First-principles data

compound, case, functional, remark, E(+/0) - E_VBM [eV], E_CBM - E(+/0) [eV]
amorphous AlO (atomic ratio Al:O = 40:60), "point defect Caᵢ, averaged over sites", HSE06 hybrid DFT, this method failed its lab check; a learned potential made the glass, 4.47, 1.00